Computed values

Crystal & Symmetry & System & Theory & Remark & Result \\
\hline
monoclinic TaNb$_2$Te$_6$H$_3$ & Cm & - & SCAN+rVV10 & doubtful & effective mass of electrons 0.43 m0 \\
3R-WSe$_2$ & R3m & (0001)-plane biaxial strain: +1%, cell clamped out of plane & rev-vdW-DF2 & - & mean nearest-neighbour (NN) spacing 2.545 angstrom; shortest Se nearest-neighbour distance 2.545 angstrom; largest Se–ligand distance in the first coordination shell 2.546 angstrom \\
ε1-Cu3Ge & Pmmn & +2% biaxial strain in the (010) plane & GGA-PBEsol & without LO-TO splitting & highest-frequency Γ mode without LO–TO splitting 225 cm-1 \\
tetragonal Ag$_2$CuAl & P4mm & - & r²SCAN & - & DOS near E$_F$ (about ±0.2 eV) 0.242 states/eV per atom; Fermi velocity averaged over the Fermi surface 11.16 10⁵ m/s; polarization-averaged intraband plasma energy 7.672 eV; free-carrier plasma energy in the ab plane 7.867 eV; ω$_p$ ∥ c 7.266 eV; ρ × λ (directional average) 10.11 10⁻¹⁶ Ω m² \\